First-principles data

At the MACE-MPA-0+D3(BJ) (machine-learned potential) level, SnTiHf2C4 [P3m1] shows an elastic tensor component C44 of 44.12 GPa, a Poisson's ratio (Voigt–Reuss–Hill average) of 0.373, a polycrystalline longitudinal elastic wave velocity v_l of 4.772 km s⁻¹, a polycrystalline transverse sound velocity of 2.146 km s⁻¹ and an elastic-constant Debye temperature T_D of 293.9 K.

At the HSE06 level, ordered Ta0.5Nb2.5N5 [Cm] shows a conduction-band effective mass of 0.45 m_0.

According to LDA, ordered Ba0.5Sr0.5AgZn [P-3m1] (remark: doubtful) has a DOS within ~0.2 eV of E_F of 0.607 states/eV per atom.

At the SOGGA level, Cd3Zn2Sn [P4/mmm] (remark: doubtful) shows a DOS within ~0.2 eV of E_F of 0.363 states/eV per atom.

According to HSE06, ordered Ga0.4Al0.6P0.4Sb0.6 [R3m] (at 1.5 GPa) has a calculated energy gap of 1.06 eV.

At the PBEsol level, SnAu2BaO2Se2 [C2] shows a bulk elastic modulus of 14 GPa.

At the r2SCAN level, Ta2NiIrPt2Zn2 [C222] (+1.6% biaxial strain in the (001) plane, other dimensions held) shows a lowest zone-centre optic mode frequency (negative when imaginary) of 63.15 cm-1.

According to r2SCAN, Zn4Cu6VTa [I4/mmm] ([110]–[001] shear strain: +2.4%) (remark: without LO-TO splitting) has a highest Γ-point phonon frequency of 280 cm-1.